reaction IrO(Cp)* → Ir(Cp)* + O* on Ir(211); rev-vdW-DF2; d(Ir–O) at the transition state for the bond being cleaved 2.44 Å; transition-state imaginary-mode wavenumber with immobile slab atoms, sign dropped 166 cm^-1; Q_ads^TS (Bader, net) -0.67 e; zero-point energy correction to the forward activation energy -0.03 eV